Au1 Cu1 Mg1 Ti1 [F-43m, No. 216]; rVV10 (remark: without LO-TO splitting); maximum zone-center phonon frequency (no LO-TO splitting): 265 cm⁻¹
B33 ZrAl; PBEsol (remark: doubtful); Fermi-surface average of vF: 3.818 10⁵ m/s
Ta3In [P4/mmm], +2.4% uniaxial strain along [001]; PBEsol; basal-plane ρλ: 13.18 10⁻¹⁶ Ω m²; ρλ figure of merit for c-axis transport: 36.22 10⁻¹⁶ Ω m²; strain energy: 4.090 meV atom⁻¹; uniaxial stress (+ tensile, − compressive): 3.055 GPa
Al3 As1 In1 Sb3 [Cm, No. 8], +3% (001) biaxial strain; HSE06; longest center-to-vertex distance in the In coordination polyhedron: 2.851 Å; εzz (z normal to the (001) plane): -2.311 %
rock-salt BaO [Fm-3m, No. 225], -0.5% (110) biaxial strain; LDA; mean atomic volume: 20.2 Å^3/atom
Hf2 Li1 N1 Zr1 [P4/mmm, No. 123]; HSE06; average DOS within approximately ±0.2 eV of the Fermi level: 0.394 states/eV per atom
Fe2AlSi [P4/mmm]; PBEsol; mean atomic volume: 10.8 Å^3/atom
Pb4 S4 Se1 Zn1 [R3m, No. 160]; LDA; average electron effective mass: 0.67 m0
Al1 P1 S1 Se3 [P1, No. 1]; PBEsol; aggregate shear-wave velocity VS: 1.967 km/s; Debye temperature from elastic constants: 223.2 K
Ir1 O5 W1 [I4mm, No. 107]; PET-OMat-S (machine-learned potential) (remark: without LO-TO splitting); maximum zone-center phonon frequency (no LO-TO splitting): 941 cm⁻¹
Ag1 Au1 Mg1 Ti1 [F-43m, No. 216]; PET-MAD-S 1.6 (machine-learned potential) (remark: without LO-TO splitting); maximum zone-center phonon frequency (no LO-TO splitting): 254 cm⁻¹
Bi2Sb2S3Se3 [R3m]; HSE06+D3(BJ); average electron effective mass: 0.21 m0
In1 N1 Sc2 Y1 [P4/mmm, No. 123], uniaxially strained by -0.75% along [110]; HSE12; computed VBM–CBM gap: 0.00 eV
Cr2 Ti1 W1 [Fm-3m, No. 225]; PBEsol; mean atomic volume: 13.3 Å^3/atom
Na2 O6 Se1 Si1 [R3, No. 146], constrained to the Na2SiTeO6 lattice; PBEsol; static relative permittivity: 9.9
Au1 Cu1 Ta1 [P-6m2, No. 187]; r2SCAN; crystallographic density Dx: 15.91 g/cc; average nearest-neighbor distance ⟨dNN⟩: 2.608 Å; a: 4.433 Å; c lattice constant: 2.707 Å; avg. NN distance at the Au site (11 neighbors): 2.769 Å